Compound	System	Functional	Remark	Zn 2p3/2 core-level shift with respect to the substrate line [eV]
fluorinated ZnO(10-10) (wurtzite) with F at 11.9 per nm²	surface Zn atom (bonded to 2 F and O, and to I of the adsorbate; 1.3 Å below the adsorbate-free surface's top heavy atom) beside reacted SiH2I2 (split into FH2ISi (with F from the slab, with no bond to the surface) and I (on Zn)), coverage 0.75 per nm²	HSE06 ΔSCF on r2SCAN+rVV10 geometries	its lab check passed, but had no case like this; the surface is metastable, as it has a lower form; other products may be lower	0.71